First-principles data

| Formula | Space group | System | Functional | Remark | Result | experiment |
|---|---|---|---|---|---|---|
| bct elemental silicon | I4/mmm | - | DFT-r2SCAN | - | bulk modulus 89 GPa | Si (Fd-3m): bulk modulus 98 GPa (isothermal) |
| Pb3SSeTe (11-20) surface | P3m1 | 6.5 Å thick | HSE06@PBE | - | calculated smallest direct gap 1.229 eV | - |
| niobium monophosphide | I4_1md | P-site Se (Se_P), -2% biaxial strain in the (001) plane, 1/18 doping | DFT-PBEsol | doubtful: it includes the strain energy of another functional's geometry | substitution energy 0.69 eV | - |
| Mg2ZnSi3N6 | Cm | - | HSE06@PBE | - | calculated band gap 2.60 eV | - |
| molybdenum diphosphide (0 1 0) surface | Cmc2_1 | 11.2 Å thick | DFT-r2SCAN | - | density of states within about 0.2 eV of the Fermi level 0.219 states/eV per atom | - |
| ordered AlAs0.75P0.25 | P-43m | - | DFT-PBE | - | static dielectric constant 11.3 | - |
| ordered Cs2Sn0.5Ge0.5I6 | R-3m | - | DFT-PBEsol | - | formation energy -1.08 eV/atom | - |
| RbTiPBr2 | P-6m2 | neutral Ti on the P site (Ti_P), periodic cell with 35 atoms | DFT-r2SCAN | - | density of states within about 0.4 eV of the Fermi level 0.327 states/eV per atom | - |
| CaGa2As2 (11-20) surface | R-3m | 6.1 Å thick | DFT-PBE | - | mean distance to the nearest neighbour 2.534 Å; distance between the film's outermost nuclei 4.276 Å; shortest distance between two atoms 2.374 Å | - |
| YSc2AlN4 | C2/m | - | DFT-PBEsol | doubtful: it includes the strain energy of another functional's geometry | formation energy -1.69 eV/atom | - |
| Ge6SiC (11-20) surface | P3m1 | 3.8 Å thick | DFT-PBEsol | - | surface energy 0.66 J/m2 | - |
| B3SbAs2 | Imm2 | (010) surface, 10.5 Å film | DFT-r2SCAN | - | mean distance to the nearest neighbour 2.096 Å; distance between the film's outermost nuclei 9.132 Å; shortest distance between two atoms 2.068 Å | - |
| InGaAlAs3 | P3m1 | - | DFT-PBEsol | - | formation energy -0.29 eV/atom | - |
| MnZn4Se5 | R3m | - | DFT-PBE | - | lattice constant a 4.076 Å; lattice constant c 50.01 Å | - |
| fcc thorium (1 1 0) surface | - | 5.3 Å thick | DFT-PBEsol | - | surface energy 1.44 J/m2 | - |
| WSTe | P-3m1 | sheet, 3 layers | DFT (LDA) | - | calculated band gap 0.25 eV | - |
| zirconium trialuminide | C2/m | Al-site Ge (Ge_Al) (site 2 of 3), sublattice concentration 1/24 | DFT-r2SCAN | - | density of states within about 0.4 eV of the Fermi level 0.259 states/eV per atom | - |
| distrontium copper trioxide | Immm | - | PBE+D3(BJ) | - | density of states within about 0.2 eV of the Fermi level 0.123 states/eV per atom | - |
| hexagonal tungsten monocarbide | - | - | DFT-PBE | - | density of states within about 0.2 eV of the Fermi level 0.146 states/eV per atom | - |
| ordered TaW0.5Mo0.5C2 | Amm2 | neutral Ta vacancy (V_Ta) (site 1 of 2), periodic cell with 24 atoms | DFT-PBEsol | - | mean outward shift of the defect site's first shell of neighbours 0.119 Å; largest shift of a host atom 0.151 Å | - |
| B2CTe | P3m1 | two-dimensional crystal, thickness 1 layer | rev-vdW-DF2 | - | mean distance to the nearest neighbour 1.800 Å; height between the outermost atoms 3.160 Å; lattice constant a 3.045 Å | - |
| manganese disilicide (1 0 1) surface | I4/mcm | 3.6 Å thick | DFT-PBE | doubtful | surface energy 1.62 J/m2 | - |
| W3GeSi5 (0 0 1) surface | C2 | 6.6 Å thick | MACE-MPA-0 (machine-learned potential) | - | surface energy 1.78 J/m2 | - |
| ordered AlSe0.5S0.5 | R3m | two-dimensional crystal, 4 layers thick | PBEsol+D3 | doubtful | ionization energy 5.43 eV | - |
| iridium dioxide | - | thin film exposing the (100) face, thickness ≈ 11 Å | DFT-PBE | - | work function 6.08 eV | - |
| Hf2Sn2S3Se5 | Cm | sheet, 1 layer | r2SCAN+rVV10 | - | ionization energy 6.36 eV | - |
| tungsten monophosphide | P-6m2 | P-site B (B_P), sublattice concentration 1/18 | DFT-r2SCAN | - | density of states within about 0.4 eV of the Fermi level 0.377 states/eV per atom | - |
| Ga3As2Sb | Imm2 | (010) surface, 6.3 Å film | HSE06+D3(BJ) | - | ionization energy 4.93 eV | - |
| TaWCN | Pmm2 | Se substituting for C, 1 in 8 | DFT-PBE | doubtful: it includes the strain energy of another functional's geometry | substitution energy 4.19 eV | - |
| GaAlNP (11-20) surface | P3m1 | 5.3 Å thick | LAK | - | ionization energy 5.70 eV | - |
| Co3Ni2Si10 | C2/m | - | PET-OMat-S (machine-learned potential) | - | volume 12.9 Å³/atom | - |
| LaBCO | Pmmm | neutral O vacancy (V_O) (site 2 of 4), 26-site supercell, all Δμ = 0 relative to the elemental phases | MACE-MPA-0 (machine-learned potential) | - | formation energy 1.16 eV | - |